First-principles data

When Hf6PtSb2 in No. 189 is calculated with the bands' velocities (r²SCAN, with PBEsol's spin-orbit correction), the plasma energy in r2SCAN, with any correction for spin-orbit coupling is 3.39 eV.

We ran the bands' velocities (r²SCAN, with PBEsol's spin-orbit correction) on InGaTe in P3m1 and found that its plasma energy in r2SCAN, with any correction for spin-orbit coupling is 4.84 eV.

We ran the bands' velocities (r²SCAN, with PBEsol's spin-orbit correction) on C15 CaPt2 in No. 227 and found that its plasma energy in r2SCAN, with any correction for spin-orbit coupling is 4.27 eV.

We ran the bands' velocities (r²SCAN, with PBEsol's spin-orbit correction) on YHf2N2 in Immm and found that its plasma energy in r2SCAN, with any correction for spin-orbit coupling is 4.10 eV.